Calculated properties

r2SCAN predicts that PdPt2P (space group Cmcm) has a volume of 15.1 Å^3/atom.
r2SCAN predicts that La2NiGe3 (space group Fmmm) has a ΔEf of -0.87 eV atom⁻¹.
r2SCAN predicts that TaVSn (space group I4mm) has an absorptive part ε2 of the interband dielectric function averaged from 800 to 2500 nm of 30.
r2SCAN gives NiRh3Ga (space group Cmcm) a mean Bader charge on nickel atoms of 0.20 e, a mean Bader charge on rhodium atoms of -0.27 e and a mean Bader charge on gallium atoms of 0.63 e.